Ti2NbN3 (C2/m, no. 12) (-3% biaxial strain parallel to (001)) was studied in MACE-MPA-0 (machine-learned potential), where its volume per atom equals 9.7 Å3/atom.
Mg2CoNb2O8 (C2/c) was studied in PBE+U, where its volume per atom equals 11.5 Å3/atom.
ordered Hf0.5Zr0.5O2 (P-4m2, no. 115) ((001) in-plane biaxial strain of -2.25%, no out-of-plane cell relaxation) was studied in GW (G0W0@PBE), where its calculated Eg^dir equals 6.087 eV.
KRbFBr (Pmmm) (at 3 GPa) was studied in HSE06@PBE, where its calculated band gap Eg equals 6.06 eV.